First-principles data

SrMg6Al2 [No. 123] was studied in r2SCAN+rVV10, where its ΔHf equals -0.08 eV/atom.

Within r²SCAN, Mg15OsSi16O48 [Cm] is found to have a ΔHf of -2.71 eV/atom.

Within r2SCAN+rVV10, CaAlBi [No. 139] is found to have a ΔHf of -0.42 eV/atom.

copper barium tin sulfide [No. 152] was studied in r2SCAN+rVV10, where its ΔHf equals -0.98 eV/atom.

GdMnGe [No. 129] was studied in r²SCAN, where its ΔHf equals -0.70 eV/atom.

Ho2ScSiSe2 [No. 71] was studied in r²SCAN, where its ΔHf equals -1.64 eV/atom.

Within r²SCAN, magnesium sulphide [No. 216] is found to have a ΔHf of -1.65 eV/atom. In experiments on MgS (Fm-3m), the formation enthalpy is -351.6 kJ/mol (298 K).

Within r²SCAN, Pd5SbSe [No. 123] is found to have a ΔHf of -0.29 eV/atom.

Sr3SO6 [No. 148] was studied in r²SCAN, where its ΔHf equals -2.34 eV/atom.

Within r²SCAN, NbIrZn [P-62m] is found to have a ΔHf of -0.47 eV/atom.

Ge2AsTe6 [No. 15] was studied in r²SCAN, where its ΔHf equals 0.08 eV/atom.

Within r²SCAN, La3Pd7Ge4 [No. 12] is found to have a ΔHf of -0.85 eV/atom.

Within r2SCAN+rVV10, Ba2CuZn [No. 194] is found to have a ΔHf of -0.10 eV/atom.

Within r²SCAN, Ba3Nb2O8 [No. 148] is found to have a ΔHf of -3.16 eV/atom.

Within r2SCAN+rVV10, ordered MgSe0.5S0.5 [No. 122] is found to have a ΔHf of -1.54 eV/atom.

Within r2SCAN+rVV10, ScSnO2 [R-3m] is found to have a ΔHf of -2.70 eV/atom.

Within r2SCANh, TiGe11N16 [Pm] is found to have a ΔHf of -0.28 eV/atom.

Within r2SCAN+D4, Sb2S [No. 11] is found to have a ΔHf of -0.05 eV/atom.

NaLiO [No. 129] was studied in r²SCAN, where its ΔHf equals -1.66 eV/atom.

nickel(II) metavanadate [No. 2] was studied in r2SCAN+rVV10, where its ΔHf equals -2.29 eV/atom.

Within HSE, YAg16Al7B8O32 [No. 82] is found to have a ΔHf of -1.75 eV/atom.

Within HSE06+D3, WTe7S16 [No. 166] is found to have a ΔHf of 0.08 eV/atom.

Cu2ZnSiSe3S [No. 8] was studied in r2SCAN+rVV10, where its ΔHf equals -0.52 eV/atom.

AlGe [No. 216] was studied in r²SCAN, where its ΔHf equals 0.26 eV/atom.

Bi4InSe7 [P-3m1] was studied in r2SCAN+rVV10, where its ΔHf equals -0.44 eV/atom.

Within r2SCAN+U, PbCeV2O8 [No. 119] is found to have a ΔHf of -2.58 eV/atom.

Sr2Y2O5 [No. 63] was studied in r²SCAN, where its ΔHf equals -3.44 eV/atom.

Mg6HfS8 [Fm-3m] was studied in r²SCAN, where its ΔHf equals -1.69 eV/atom.

Within r²SCAN, MnAl7W12O48 [P1] is found to have a ΔHf of -2.54 eV/atom.

Within HSE06+D3, InSb3Se6 [No. 11] is found to have a ΔHf of -0.36 eV/atom.

Within r²SCAN, TaW3B4 [No. 25] is found to have a ΔHf of -0.50 eV/atom.

Ta24W7Bi [Fm-3m] was studied in r²SCAN, where its ΔHf equals 0.01 eV/atom.